Calculated properties

CH3N(CH3)CH2C(CH2)O adsorbed on Cu(111) by RPBE//rev-vdW-DF2 (remark: the same calculation in rev-vdW-DF2 missed its lab check) -> formation energy w.r.t. CH$_4$(g) + H$_2$O(g) + NH$_3$(g) + H$_2$(g) 7.65 eV
isolated P⁰–Rh⁰ atom pair, lowest electronic state found, classical scattering by the repulsive part of the potential, by centre-of-mass energy by scalar-relativistic r²SCAN (remark: not checked against measurements) -> diffusion cross-section Q⁽¹⁾ at E = 100 eV 3.59 Å², diffusion cross-section Q⁽¹⁾ at E = 300 eV 2.29 Å², diffusion cross-section Q⁽¹⁾ at E = 1000 eV 1.18 Å², diffusion cross-section Q⁽¹⁾ at E = 3000 eV 0.568 Å²
bare (111)-oriented iridium surface, surface Ir atom (bonded to 9 Ir, and to O of the adsorbate; 0.1 Å above the adsorbate-free surface's top heavy atom) beside the adsorbed product of the step MoO2Cl* → MoO2* + Cl* (earlier: MoO2Cl2 dissociates at its bond to Cl), coverage 0.98 per nm² by PBEsol ΔSCF on r²SCAN+rVV10 geometries (remark: its lab check passed, but had no case like this; the product may have lower forms) -> Ir 4f7/2 core-level binding energy relative to E$_F$ (calibrated against one experimental peak) 60.72 eV, Ir 4f7/2 binding energy shift relative to the substrate peak -0.09 eV
Sb single atom + V_S(top) in free-standing 1T-PtS$_2$ monolayer, where it lands from above, in a periodic sheet of 47 atoms by r²SCAN+rVV10 -> HOMO energy relative to the vacuum level on the atom's side -6.06 eV, LUMO level, with the atom-side vacuum level as zero -5.80 eV
wurtzite-structure AlN with 16.7% of its cation sites occupied by Y, (0001) film at +1% biaxial strain, one quasi-random Al40Y8N48 cell by r²SCAN+rVV10 (remark: not checked against measurements) -> v$_L$ along c at constant D 9.20 km s⁻¹
HfO$_2$ [Pca2$_1$], V$_\text{O}$-V$_\text{O}$ associate, charge -1, spin 1/2, on the O site with 4 Hf at a mean 2.18 Å and the O site with 4 Hf at a mean 2.18 Å, about C1 symmetry, nucleus: Hf with 6 O at 2.06 to 2.22 Å, 3.4 Å from the atom with the most spin by PBEsol on HSE06 geometries (remark: this charge is never the stable one; the electron may be partly the host's own) -> net spin within the atom's Voronoi cell 0.053 electrons
the gas-phase abstraction WOCl4 + CH3 → WOCl3 + CH3Cl by PBE0-D3(BJ)//ωB97X-D3(BJ) (remark: the same calculation in ωB97M-V missed its lab check on activation energies; strong spin-orbit coupling is left out) -> activation enthalpy at 298 K relative to the separated reactants on the doublet surface -3.8 kJ mol⁻¹
InGaZnO$_4$ in the amorphous phase, Zn atom (bonded to 4 O; 2.35 Å from the defect) at interstitial H (charge +1; as a hydroxyl; nearest metals Zn at 2.3 Å, Zn at 2.6 Å, Zn at 2.6 Å, Zn at 2.7 Å and Ga at 2.8 Å) by r²SCAN (remark: not checked against measurements; a learned potential made the glass; without the cell's charged background, about 0.2 eV higher per unit of positive charge; with the core hole its sign may differ) -> initial-state ΔBE(Zn 1s) vs. the Zn mean in the defect-free film -0.49 eV, initial-state contribution to the Zn 1s binding energy shift, referenced to the same atom with no defect present -0.10 eV
wurtzite Ga0.75Sc0.25N with Lu on 4.17% of the cation sites, stress-free, one quasi-random Ga34Sc12Lu2N48 cell by r²SCAN+rVV10 -> effective number of nearest neighbors of Ga 4.0, average bond length of Ga 1.958 Å, effective number of nearest neighbors of Sc 4.0, average bond length of Sc 2.080 Å, effective number of nearest neighbors of Lu 4.0, average bond length of Lu 2.154 Å
the gas-phase dissociative ionization e⁻ + Ru(allyl)Cl(CO) → RuCl(CO) + allyl⁺ + 2 e⁻ by ωB97M-V//ωB97X-D3(BJ) (remark: not checked against measurements; a ground state's spin is unsure) -> thermochemical onset at 0 K 11.17 eV
amorphous InGaZnO_x (In/Ga/Zn molar ratio 3/1/1), O atom (neighbours Zn at 1.86 Å (which has 3 O), Zn at 1.93 Å (4 O), Zn at 1.94 Å (4 O); 3.38 Å from the defect) at an O vacancy holding one H (charge -1; as H on metal; the missing O was bonded to 2 In and 1 Zn; nearest metals Ga at 1.1 Å, Zn at 1.8 Å, Zn at 2.0 Å, In at 3.3 Å and Zn at 3.4 Å) by r²SCAN ΔSCF (remark: not checked against measurements; a learned potential made the glass; it may ionize in a larger cell; metals trap two of the electrons, and in HSE06 such forms are almost never as stable as charge +1; without the cell's charged background, about 0.2 eV higher per unit of positive charge) -> O 1s core-level shift (CLS) from the mean O binding energy in the pristine film -0.53 eV
Si, B$_\text{Si}$-N$_\text{Si}$ associate, in its lowest form at each charge by DD-r²SCAN -> P$_{min}$ (q = 0), lowest principal value of the elastic dipole tensor P$_{ij}$ (P > 0 for expansion) -24.9 eV, intermediate eigenvalue of the elastic dipole tensor in charge state 0 (positive for lattice expansion) -24.9 eV, highest principal component of the elastic dipole tensor, P$_{max}$ (charge state 0, positive for expansion of the host) -4.5 eV
hexagonal La2O3 [P-3m1], N on O's site, on the 1a site with 6 La + 6 O neighbours at a mean 2.94 Å by HSE06 (remark: r2SCAN misplaces the host's 4f levels; the host's gap may be too narrow; not checked against measurements) -> transition level ε(+2/+3) measured from the VBM 1.58 eV, transition level ε(+2/+3) measured down from the CBM 3.70 eV, transition level ε(-1/0) measured from the VBM 2.30 eV, transition level ε(-1/0) measured down from the CBM 2.97 eV
In segregant at the O-terminated Cu(111)/SiO$_2$(0001) coincidence interface (SiO$_2$ as α-quartz), one solute atom per 0.66 nm², matched at 4:1 surface cells, rotated by 0°, SiO2 strained by 2.8% and 2.8% by r²SCAN (remark: not checked against measurements; an idealized interface, with no sites tried inside the SiO2) -> energy change on moving the solute from a substitutional site in bulk Cu to the most stable segregation site -0.91 eV
CH$_3$C(CH$_3$)NCCH$_2$(a) → CH$_3$C(CH$_2$)NCCH$_2$(a) + H(a) on the Si-terminated (111) face of NiSi$_2$ by optB88-vdW//rev-vdW-DF2 (remark: the same calculation in rev-vdW-DF2 missed its lab check) -> transition-state energy relative to the adsorbed reactant 0.78 eV
SiO$_2$/Si(001), Si dangling bond (backed by three O) with added SH (charge 0; 3.3 Å into the amorphous SiO2 from the interface; nearest its centre are S at 0.8 Å, H at 1.2 Å and Si at 1.5 Å) in a stack by PBEsol on HSE06 geometries (remark: atoms' shifts narrowly missed their lab check; one small model of the interface) -> initial-state Si 2p BE with the defect minus that without it, for one atom 1.5 Å from the defect center 0.67 eV, initial-state O 1s BE with the defect minus that without it, for one atom 2.2 Å from the defect center 0.19 eV, initial-state O 1s BE with the defect minus that without it, for one atom 2.5 Å from the defect center 0.12 eV, initial-state O 1s BE with the defect minus that without it, for one atom 2.8 Å from the defect center 0.23 eV, initial-state O 1s BE with the defect minus that without it, for one atom 3.3 Å from the defect center -0.07 eV, initial-state O 1s BE with the defect minus that without it, for one atom 3.4 Å from the defect center 0.00 eV
MgO [Fm-3m], N on O's site, charge +1, 2 unpaired electrons, no free-carrier scattering by HSE06 (partly with r²SCAN force constants) + T-matrix and Boltzmann transport (remark: the same calculation in r2SCAN missed its lab check on dopants that give free carriers; the defect's scattering is probably a little low; leaves out scattering by the defect's spin or reorientation) -> k$_L$ (300 K, defect conc. 1e17 cm⁻³) 54.8 W/(m K), lattice thermal conductivity at 300 K for a defect concentration of 1 × 10¹⁸ cm⁻³ 54.7 W/(m K), κ$_{ph}$ (T = 300 K, n$_{def}$ = 1 × 10¹⁹ cm⁻³) 52.9 W/(m K), lattice thermal conductivity κ$_L$ (300 K, 1e20 defects/cm³) 41.8 W/(m K), κ$_L$ at 300 K with 1 × 10²¹ defects/cm³ 18.8 W/(m K)
gaseous TeMe(OSiMe3) by PBE0-D3(BJ) -> R(Te-C), central atom-ligand 2.125 Å, R(Te-O), central atom-ligand 1.957 Å, IAO charge on the central Te 0.59 e, Bader charge of the central Te atom 0.79 e
the reaction CH3CH(CH3)NCHCNC(CH2)CH2* + O* → CH3CH(CH2)NCHCNC(CH2)CH2* + OH* on Ni(111) by harmonic transition-state theory on r²SCAN+rVV10//rev-vdW-DF2 (remark: the same calculation in rev-vdW-DF2 missed its lab check on barriers; its magnetic state may differ from rev-vdW-DF2's) -> log10 of the forward reaction rate per site in s⁻¹ at unit coverages and 200 °C 0.8, log10 of the forward reaction rate per site in s⁻¹ at unit coverages and 300 °C 2.8, log10 of the forward reaction rate per site in s⁻¹ at unit coverages and 400 °C 4.3, lg(k$_{rev}$/s⁻¹) at 300 °C, site-normalised, unit coverages 3.0
simple cubic Sb, r2SCAN structure by r²SCAN with spin–orbit coupling (remark: without dispersion, so weakly bound layers or chains may lie too far apart; the lattice has imaginary phonons at 295 K in one or more functionals) -> average carrier speed at the Fermi level 16.5 ×10⁵ m/s
TaN [P-6m2], He migration by the interstitial mechanism by PBEsol on rescaled r²SCAN geometries (remark: not checked against measurements) -> migration barrier for 3D diffusion without ZPE correction 2.55 eV, ZPE-corrected 3D migration barrier (ZPE from r2SCAN) 2.52 eV
the Si vacancy on Si-terminated B20 RhSi(111), ideal cut, lowest-energy termination by r²SCAN (remark: not checked against measurements; this ideal face wouldn't be stable in equilibrium) -> effective formation energy, measured from the perfectly stoichiometric bulk crystal at 300 °C 0.42 eV
α-cristobalite SiO2(101) with 4.9 single silanols per nm², surface O atom (bonded to Si, and to In of the adsorbate; 0.3 Å below the adsorbate-free surface's top heavy atom) beside the adsorbed product of the step O-InMe2* + O3 → O-InMe(OOOMe)* (earlier: InMe3 binds at O-H and loses Me as CH4), coverage 0.61 per nm² by PBEsol ΔSCF on r²SCAN+rVV10 geometries (remark: its lab check passed, but had no case like this; the product may have lower forms) -> O 1s XPS binding energy referred to the vacuum level of the surface before adsorption and calibrated to a single measured peak 536.33 eV, O 1s binding energy shift relative to the substrate peak -1.61 eV
isolated Zn⁰–Au⁰ atom pair, lowest electronic state found, head-on collision, by centre-of-mass energy by scalar-relativistic LDA (remark: not checked against measurements) -> distance of closest approach at 1 eV 1.865 Å, distance of closest approach at 3 eV 1.770 Å, distance of closest approach at 10 eV 1.597 Å, distance of closest approach at 30 eV 1.388 Å, distance of closest approach at 100 eV 1.133 Å, distance of closest approach at 300 eV 0.896 Å